Calculated properties

LDA run on MgO3Si ilmenite, neutral antisite Si on the Mg sublattice, 40-atom cell, from the pure elements finished: formation enthalpy = 6.0 eV
PBE run on trigonal MoNTi (P31m, trigonal), neutral Mo self-interstitial, 27-atom cell, from the pure elements finished: formation enthalpy = 7.3 eV
SevenNet-0+D3(BJ) (machine-learned potential) run on orthorhombic O4SiTi (Cmmm, orthorhombic), neutral vacant O site (next to 1 Si and 2 Ti), 24-atom cell, from the pure elements finished: formation enthalpy = 4.7 eV
PBEsol run on orthorhombic Mo2Si6W (C222, orthorhombic), neutral vacant Mo site, 36-atom cell, from the pure elements finished: formation enthalpy = 3.1 eV
LDA run on monoclinic AlHgInS2Se2 (C2, monoclinic), neutral vacant In site, 35-atom cell, from the pure elements (remark: doubtful: it includes the strain energy of another functional's geometry) finished: formation enthalpy = 3.7 eV
r2SCAN run on TaNb2C3 (I4/mmm), neutral C-on-Nb antisite, 30-atom cell, from the pure elements finished: formation enthalpy = 7.6 eV
MACE-MPA-0 (machine-learned potential) run on TiNb2TaSi4 (Pmm2), neutral Si-on-Ti antisite, 32-atom cell, from the pure elements (remark: doubtful: it relaxed to a cell whose proportions differ from the given one's by over 8%) finished: formation enthalpy = 1.3 eV
PBE run on cubic Sc2O3 (Ia-3), neutral Sc interstitial, 40-atom cell, Sc-rich (remark: doubtful: it includes the strain energy of another functional's geometry) finished: formation enthalpy = 3.8 eV
r2SCAN run on orthorhombic GeSi3TaTi3 (Pmm2, orthorhombic), neutral antisite Si on the Ti sublattice (site 3 of 3), 32-atom cell, from the pure elements finished: formation enthalpy = 1.7 eV
PBEsol run on Na2CdSiO4 (C2221), neutral He interstitial, 32-atom cell, from the pure elements finished: formation enthalpy = 0.5 eV
r2SCAN run on WMo3N4 (P-3m1), neutral N vacancy (next to 3 Mo and 3 W), 32-atom cell, from the pure elements finished: formation enthalpy = 1.3 eV
LDA run on trigonal Hf2S10SnZr2 (P-3m1, trigonal), neutral Li at an interstitial site, 45-atom cell, from the pure elements (remark: doubtful: it includes the strain energy of another functional's geometry) finished: formation enthalpy = -1.8 eV
PBE run on trigonal AsGaInN (P3m1, trigonal), neutral vacant As site, 36-atom cell, from the pure elements (remark: doubtful: it includes the strain energy of another functional's geometry) finished: formation enthalpy = 1.2 eV
PBEsol run on cubic C4Si3Sn (P-43m, cubic), neutral vacant Si site, 32-atom cell, from the pure elements finished: formation enthalpy = 7.6 eV
PET-OMat-S (machine-learned potential) run on tetragonal CoFeNiPt (P4/mmm, tetragonal), neutral antisite Pt on the Fe sublattice, 32-atom cell, from the pure elements finished: formation enthalpy = 0.3 eV
MACE-MPA-0+D3(BJ) (machine-learned potential) run on trigonal Al2As3B (P3m1, trigonal), neutral antisite As on the Al sublattice (site 2 of 2), 24-atom cell, from the pure elements finished: formation enthalpy = 1.5 eV
MACE-MPA-0+D3(BJ) (machine-learned potential) run on YScNb2O8 (P2), neutral Nb vacancy (4-fold site), 24-atom cell, from the pure elements finished: formation enthalpy = 16.3 eV
PBEsol run on trigonal Cd2Se3Te3Zn4 (P3m1, trigonal), neutral vacant Zn site (site 2 of 4), 36-atom cell, from the pure elements finished: formation enthalpy = 2.3 eV
PBEsol run on cubic AlIn3P4 (P-43m, cubic), neutral antisite Al on the In sublattice, 32-atom cell, from the pure elements finished: formation enthalpy = -0.7 eV
PBE+D3 run on triclinic InSb3Se3Te3 (P1, triclinic), neutral vacant Te site (next to 2 In and 1 Sb), 30-atom cell, from the pure elements finished: formation enthalpy = 1.0 eV
MACE-MPA-0 (machine-learned potential) run on K2Se (I4/mmm), neutral K vacancy, under +1.5% of biaxial strain in the (001) plane, 24-atom cell, K-rich (remark: doubtful) finished: formation enthalpy = 1.4 eV
SevenNet-l3i5 (machine-learned potential) run on orthorhombic Ge3Si2Sn (Imm2, orthorhombic), neutral vacant Ge site (next to 2 Ge and 2 Si), 30-atom cell, from the pure elements finished: formation enthalpy = 2.2 eV
PET-OMat-S (machine-learned potential) run on hexagonal CaHfMg4 (P-6m2, hexagonal), neutral vacant Hf site, 36-atom cell, from the pure elements finished: formation enthalpy = 0.4 eV
MACE-MPA-0 (machine-learned potential) run on CsRbGeF6 (F-43m), neutral O interstitial, 36-atom cell, from the pure elements finished: formation enthalpy = 2.0 eV
MACE-MPA-0 (machine-learned potential) run on monoclinic Ge2HfO8Si (P2, monoclinic), neutral vacant Ge site (site 1 of 2), 24-atom cell, from the pure elements finished: formation enthalpy = 9.8 eV
PBEsol run on Fe6PtPd (P4/mmm), neutral Pt-on-Pd antisite, 32-atom cell, from the pure elements finished: formation enthalpy = -0.6 eV
PBE run on trigonal In3P2Sb (P3m1, trigonal), neutral P self-interstitial, under +2% of biaxial strain in the (0001) plane ({111} on the underlying cubic axes), 24-atom cell, from the pure elements (remark: doubtful: it includes the strain energy of another functional's geometry) finished: formation enthalpy = 2.1 eV
MS2 run on orthorhombic Al8TaTi3 (Imm2, orthorhombic), neutral vacant Ti site (site 2 of 3), 24-atom cell, from the pure elements (remark: doubtful: it includes the strain energy of another functional's geometry) finished: formation enthalpy = 2.2 eV
PBE run on trigonal CdS6Zn5 (P3m1, trigonal), neutral vacant S site (site 4 of 6), 36-atom cell, from the pure elements finished: formation enthalpy = 3.5 eV
PET-OMat-S (machine-learned potential) run on fcc Ru, neutral lattice vacancy, 27-atom cell, from the pure elements finished: formation enthalpy = 2.5 eV
PBE run on CaMgC4 (Cm), neutral C vacancy (site 4 of 4), 24-atom cell, from the pure elements finished: formation enthalpy = 2.7 eV
LDA run on monoclinic AsGa4PSb2 (Pm, monoclinic), neutral P self-interstitial, 32-atom cell, from the pure elements (remark: doubtful: it includes the strain energy of another functional's geometry) finished: formation enthalpy = 1.7 eV